Simulation summary

G0W0@ωB97X-D3(BJ)//ωB97X-D3(BJ) run on gaseous B(OEt)2, name: diethoxoboron (remark: not checked against measurements) finished: IE of occupied level 13, numbered from the top with degenerate levels merged = 17.2 eV, IE of occupied level 14, numbered from the top with degenerate levels merged = 18.0 eV, IE of occupied level 15, numbered from the top with degenerate levels merged = 21.0 eV, IE of occupied level 16, numbered from the top with degenerate levels merged = 24.5 eV, IE of occupied level 17, numbered from the top with degenerate levels merged = 31.3 eV, IE of occupied level 18, numbered from the top with degenerate levels merged = 32.1 eV
G0W0@ωB97X-D3(BJ)//ωB97X-D3(BJ) run on gaseous n-C4F9, name: nonafluorobutyl radical (remark: not checked against measurements) finished: IE of occupied level 13, numbered from the top with degenerate levels merged = 19.8 eV, IE of occupied level 14, numbered from the top with degenerate levels merged = 20.4 eV, IE of occupied level 15, numbered from the top with degenerate levels merged = 20.8 eV, IE of occupied level 16, numbered from the top with degenerate levels merged = 21.5 eV, IE of occupied level 17, numbered from the top with degenerate levels merged = 21.7 eV, IE of occupied level 18, numbered from the top with degenerate levels merged = 22.9 eV
G0W0@ωB97X-D3(BJ)//ωB97X-D3(BJ) run on gaseous InMe(SH), name: methyl(sulfanyl)indium (remark: not checked against measurements) finished: IE of occupied level 13, numbered from the top with degenerate levels merged = 24.5 eV, IE of occupied level 14, numbered from the top with degenerate levels merged = 24.5 eV
G0W0@ωB97X-D3(BJ)//ωB97X-D3(BJ) run on gaseous Ti(OiPr)2, name: diisopropoxotitanium (remark: not checked against measurements) finished: IE of occupied level 13, numbered from the top with degenerate levels merged = 15.9 eV, IE of occupied level 14, numbered from the top with degenerate levels merged = 16.2 eV, IE of occupied level 15, numbered from the top with degenerate levels merged = 18.9 eV, IE of occupied level 16, numbered from the top with degenerate levels merged = 19.2 eV, IE of occupied level 17, numbered from the top with degenerate levels merged = 22.3 eV, IE of occupied level 18, numbered from the top with degenerate levels merged = 24.1 eV
G0W0@ωB97X-D3(BJ)//ωB97X-D3(BJ) run on gaseous In(OiPr)2, name: diisopropoxoindium (remark: not checked against measurements) finished: IE of occupied level 13, numbered from the top with degenerate levels merged = 14.6 eV, IE of occupied level 14, numbered from the top with degenerate levels merged = 15.0 eV, IE of occupied level 15, numbered from the top with degenerate levels merged = 15.4 eV, IE of occupied level 16, numbered from the top with degenerate levels merged = 15.9 eV, IE of occupied level 17, numbered from the top with degenerate levels merged = 18.8 eV, IE of occupied level 18, numbered from the top with degenerate levels merged = 19.1 eV
G0W0@ωB97X-D3(BJ)//ωB97X-D3(BJ) run on gaseous WCl5(OtBu), name: (tert-butoxo)pentachlorotungsten (remark: not checked against measurements) finished: IE of occupied level 13, numbered from the top with degenerate levels merged = 15.2 eV, IE of occupied level 14, numbered from the top with degenerate levels merged = 16.5 eV, IE of occupied level 15, numbered from the top with degenerate levels merged = 17.4 eV, IE of occupied level 16, numbered from the top with degenerate levels merged = 20.1 eV, IE of occupied level 17, numbered from the top with degenerate levels merged = 23.4 eV, IE of occupied level 18, numbered from the top with degenerate levels merged = 24.4 eV
G0W0@ωB97X-D3(BJ)//ωB97X-D3(BJ) run on gaseous Fe(O2CH), name: (formato)iron (remark: not checked against measurements; a ground state's spin is unsure) finished: IE of occupied level 13, numbered from the top with degenerate levels merged = 16.0 eV, IE of occupied level 14, numbered from the top with degenerate levels merged = 16.4 eV, IE of occupied level 15, numbered from the top with degenerate levels merged = 16.9 eV, IE of occupied level 16, numbered from the top with degenerate levels merged = 17.2 eV, IE of occupied level 17, numbered from the top with degenerate levels merged = 17.5 eV, IE of occupied level 18, numbered from the top with degenerate levels merged = 20.6 eV
G0W0@ωB97X-D3(BJ)//ωB97X-D3(BJ) run on gaseous V(NtBu)H3, name: (tert-butylimido)trihydridovanadium (remark: not checked against measurements) finished: IE of occupied level 13, numbered from the top with degenerate levels merged = 27.2 eV